DFT results

With PET-OMat-S (machine-learned potential), we obtain for C3 Mo1 Si1 Zr1 (P3m1) a minimum optical phonon frequency ω_min at the Γ point (imaginary modes negative) of 48.63 cm-1. With DFT (PBEsol), we obtain for Ge1 S4 Sc2 (Fd-3m) an atomic volume of 21.8 Å3/atom. With PET-MAD-S 1.6 (machine-learned potential), we obtain for C3 Lu2 N6 (C2/m) a bulk modulus B of 107 GPa. With BEEF-vdW, we obtain for Ca1 Cd2 S1 Se2 (Imm2) an atomic volume of 31.0 Å3/atom.